* a-InGaZnO₄ (cooling rate 270 K/ps), In atom (bonded to 6 O; 3.06 Å from the defect) at interstitial H (charge -1; as H on metal; nearest metals Zn at 1.6 Å, In at 1.9 Å, Zn at 2.9 Å, In at 3.1 Å and Ga at 3.2 Å): HSE06 on r2SCAN geometries (remark: such values missed their lab check, which had only other elements; a learned potential made the glass; usually not the lowest form at this charge) C_Q (e²qQ/h) of ¹¹⁵In -146 MHz
* alpha-quartz SiO2 in P3221, interstitial Fe, charge +2, spin 2, about C1 symmetry, nucleus: O with 2 Si at 1.67 Å and 1 Fe at 2.01 Å, 2.01 Å from the atom with the most spin, mean of 2 alike: HSE06 ¹⁷O A-tensor eigenvalue of smallest magnitude -4.16 MHz, ¹⁷O principal hyperfine coupling constant (middle by magnitude) -6.28 MHz, largest-magnitude principal value of the ¹⁷O hyperfine tensor -9.99 MHz, core-polarization contribution to the ¹⁷O isotropic hyperfine coupling constant 1.48 MHz
* reaction CH₃N(CH₃)CH₂CN(CH₃)CH₃* + O* → CH₃N(CH₂)CH₂CN(CH₃)CH₃* + OH* on the Ni(111) surface: harmonic transition-state theory on optB88-vdW//rev-vdW-DF2 (remark: the same calculation in rev-vdW-DF2 missed its lab check on barriers; close to its periodic image, so may depend on the cell's size) log10 of the forward rate constant in s⁻¹ at 200 °C, per site at unit coverages -1.1, log10 of the forward rate constant in s⁻¹ at 300 °C, per site at unit coverages 1.4, log10 of the forward rate constant in s⁻¹ at 400 °C, per site at unit coverages 3.1, log10 of the backward rate constant in site⁻¹ s⁻¹ at 300 °C and unit coverages 2.3
* a free-standing (110) film of 8 cation layers cut from polar orthorhombic (Pca21) Hf0.5Zr0.5O2, polar axis c, Hf and Zr in alternate planes, with 4 H2O taken up on each face per 37 Å² cell: r2SCAN+rVV10 (remark: not checked against measurements; some molecules are loosely bound and turn easily; sensitive to the arrangement of H; the k-mesh can miss a band edge) E_vac − E_VBM averaged over both surfaces 6.83 eV, electron affinity referenced to the mean vacuum level of the two surfaces 2.12 eV, calculated bandgap (counting any surface states) 4.7 eV
* the reaction BOC(CH3)(CHC(CH3)(O))* → acac* + B* on Ru(10-11), acac: acetylacetonate: harmonic transition-state theory on r2SCAN+rVV10//rev-vdW-DF2 (remark: the same calculation in rev-vdW-DF2 missed its lab check on barriers; the barrier may be too low, as DFT didn't follow the whole path) log10 of the forward rate coefficient in s⁻¹ at 200 °C 2.6, log10 of the forward rate coefficient in s⁻¹ at 300 °C 4.4, log10 of the forward rate coefficient in s⁻¹ at 400 °C 5.6, log10 of the backward rate constant in site⁻¹ s⁻¹ at 300 °C and unit coverages 2.2
* Pca2_1 HfO₂ (001) slab in vacuum (2 cation layers), [001] polar axis, adsorbate-free, equilibrium in-plane lattice, areas and face polarity taken before relaxation: r2SCAN+rVV10 (remark: not checked against measurements; the film left that phase as it relaxed, and what it became depends on the search) slab energy in excess of the bulk crystal divided by the total area of both surfaces 1.082 J m-2, E − E(bulk monoclinic P21/c) 929.1 meV per cation, vacuum level difference between the polar faces (positive minus negative) 0.00 eV
* SiC in P6₃mc, hexagonal, substitutional Ge on the C site at the (3,1) single Shockley stacking fault on the (0001) plane, 4H stacking, Zhdanov indices ordered towards the Si face, total charge 0 e: HSE06 on r2SCAN geometries (VASP) (remark: not checked against measurements) stacking-fault segregation energy (site closest to the fault plane, bulk k-site reference, negative if favorable) 0.009 eV, E_seg at the lowest-energy site near the fault (referenced to the cubic site in the bulk, negative means bound) -0.001 eV
* the reaction CH3C* + O* → CH2C* + OH* on Mo(110): r2SCAN+rVV10//rev-vdW-DF2 (remark: the same calculation in rev-vdW-DF2 missed its lab check) activation energy relative to the separately adsorbed reactants 1.63 eV
* an isolated pair of neutral Ti and Kr atoms, lowest electronic state found, relative to the separate atoms: scalar-relativistic ωB97M-V (remark: not checked against measurements) E_int at R = 0.25 Å 8475.6 eV, E_int at R = 0.3 Å 5551.7 eV, E_int at R = 0.35 Å 3859.7 eV, E_int at R = 0.4 Å 2669.0 eV, E_int at R = 0.45 Å 1875.6 eV, E_int at R = 0.5 Å 1361.4 eV